[r2SCAN] tetragonal Pt5Pd in P4/mmm, tetragonal: density of states within about 0.4 eV of the Fermi level = 1.534 states/eV per atom
[LDA] Cu2HfAs2 in P-3m1, neutral Li interstitial, 30-atom cell: density of states within about 0.4 eV of the Fermi level = 0.283 states/eV per atom
[HSE06] ZrFe4Au in F-43m, Al substituting for Fe, 1 in 16: density of states within about 0.4 eV of the Fermi level = 0.432 states/eV per atom, spin polarisation near the Fermi level = -22.61 %, net spin moment of the cell = 38.86 μB, largest spin moment on one atom = 3.089 μB
[r²SCAN+D3(BJ)-ATM+SOC] Hf2Ti2BiSb in I4mm, Cd substituting for Sb, 1 in 5: density of states within about 0.4 eV of the Fermi level = 0.677 states/eV per atom
[OFR2] orthorhombic ZrTiPt2Si2 in Pmc2_1, orthorhombic, Zn atom occupying a Pt lattice site (next to 2 Pt, 4 Si, 4 Ti and 2 Zr), sublattice concentration 1/8: density of states within about 0.4 eV of the Fermi level = 0.444 states/eV per atom
[PBEsol] rhombohedral ZrPd4Al3 in R-3m, rhombohedral, Hf atom occupying a Zr lattice site, sublattice concentration 1/4: density of states within about 0.4 eV of the Fermi level = 0.504 states/eV per atom
[r²SCAN+D3(BJ)] trigonal Ti3S4Se2 in P3m1, trigonal, neutral S vacancy (site 1 of 4), supercell of 36 atoms: density of states within about 0.4 eV of the Fermi level = 0.435 states/eV per atom
[HSE06] tetragonal SrLa2Bi9 in P4/mmm, tetragonal, neutral Bi vacancy (site 3 of 4), supercell of 24 atoms: density of states within about 0.4 eV of the Fermi level = 0.468 states/eV per atom
[optB88-vdW] tetragonal ZrPtPd2 in P4/mmm, tetragonal (remark: doubtful: the average over energy may be far from the value at the Fermi level itself, and can even change the other way): density of states within about 0.4 eV of the Fermi level = 0.472 states/eV per atom
[AM05] Ta3NbV in C2/m, W substituting for Ta (next to 2 Nb, 8 Ta and 4 V), 8.33% W (remark: doubtful: the k-mesh, or the interpolation on it, may be too coarse): density of states within about 0.4 eV of the Fermi level = 1.345 states/eV per atom
[HSEsol] trigonal Ti5NbAl2C4 in P3m1, trigonal, neutral Al vacancy (next to 6 Al and 6 Ti), supercell of 48 atoms: density of states within about 0.4 eV of the Fermi level = 0.308 states/eV per atom
[PBEsol] La2RuPt3P4 in P-4m2, neutral P interstitial, 30-atom cell: density of states within about 0.4 eV of the Fermi level = 0.386 states/eV per atom
[v2-sregTM] Nb2GaC MAX phase in P6_3/mmc, hexagonal, Fe atom occupying a Ga lattice site, 25% Fe doping: density of states within about 0.4 eV of the Fermi level = 0.439 states/eV per atom, spin polarisation near the Fermi level = -3.29 %, net spin moment of the cell = 1.353 μB, largest spin moment on one atom = 1.770 μB
[OFR2] L12 MnPt3 in Pm-3m: density of states within about 0.4 eV of the Fermi level = 0.793 states/eV per atom, spin polarisation near the Fermi level = 28.03 %, largest spin moment on one atom = 3.831 μB [experiment: ordered moment = 3.6 μB (for Mn)]
[HSE06] tetragonal Hf2IrAl8 in P4/mmm, tetragonal: density of states within about 0.4 eV of the Fermi level = 0.302 states/eV per atom
[HSE06] trigonal CaLaPd2As2 in P-3m1, trigonal: density of states within about 0.4 eV of the Fermi level = 0.246 states/eV per atom